DFT results

According to DFT-HSE06, MoAc2LiO6 (P21/c, No. 14) has a theoretical direct gap Eg^dir of 1.50 eV. According to DFT-HSE06, TeOF2 (P21, No. 4) has a theoretical direct gap Eg^dir of 5.69 eV, a theoretical electronic band gap Eg with SOC included of 5.54 eV and a theoretical spin-orbit-corrected direct band-gap energy of 5.56 eV. At the DFT-HSE06 level, C13H15BrNO5Re (P-1, No. 2) shows a theoretical direct gap Eg^dir of 3.91 eV, a theoretical electronic band gap Eg with SOC included of 3.72 eV and a theoretical spin-orbit-corrected direct band-gap energy of 3.77 eV. According to DFT-HSE06, BaB2S4 (P21/c) has a theoretical direct gap Eg^dir of 3.66 eV and a theoretical electronic band gap Eg with SOC included of 3.66 eV. According to DFT-HSE06, double perovskite LiBa2ReO6 (Fm-3m) has a theoretical direct gap Eg^dir of 3.30 eV, a theoretical electronic band gap Eg with SOC included of 3.22 eV and a theoretical spin-orbit-corrected direct band-gap energy of 3.27 eV. According to DFT-HSE06, Rb3H3As2O8 (P1, No. 1) has a theoretical direct gap Eg^dir of 5.79 eV and a theoretical electronic band gap Eg with SOC included of 5.79 eV. At the DFT-HSE06 level, Cu2KCs2Cl6 (C2/m, No. 12) shows a theoretical direct gap Eg^dir of 0.39 eV. According to r2SCAN+U, UIn3I7 (P1, No. 1) has a theoretical direct gap Eg^dir of 0.61 eV and a theoretical electronic band gap Eg with SOC included of 0.48 eV. At the DFT-HSE06 level, RuRb3O3 (Cmcm, No. 63) shows a theoretical direct gap Eg^dir of 2.51 eV. At the DFT-HSE06 level, AlCoY2O6 (P21/c, No. 14) shows a theoretical direct gap Eg^dir of 4.22 eV and a theoretical electronic band gap Eg with SOC included of 4.20 eV. At the DFT-HSE06 level, cadmium hydroxide chloride (P63mc, No. 186) shows a theoretical direct gap Eg^dir of 4.06 eV and a theoretical electronic band gap Eg with SOC included of 4.06 eV. At the DFT-HSE06 level, Fr3LaP2O8 (P-3m1, No. 164) shows a theoretical direct gap Eg^dir of 5.93 eV, a theoretical electronic band gap Eg with SOC included of 5.85 eV and a theoretical spin-orbit-corrected direct band-gap energy of 5.91 eV. According to r2SCAN+rVV10, YLa3S6 (R-3, No. 148) has a theoretical direct gap Eg^dir of 3.08 eV. According to DFT-HSE06, Ag2CaSrP2 (P-3m1, No. 164) has a theoretical direct gap Eg^dir of 0.90 eV and a theoretical electronic band gap Eg with SOC included of 0.83 eV. According to DFT-HSE06, Ag5DyBa2S6 (C2/m, No. 12) (remark: 4f levels left out) has a theoretical direct gap Eg^dir of 2.43 eV. At the DFT-HSE06 level, KYCuBr6 (C2) shows a theoretical direct gap Eg^dir of 2.32 eV.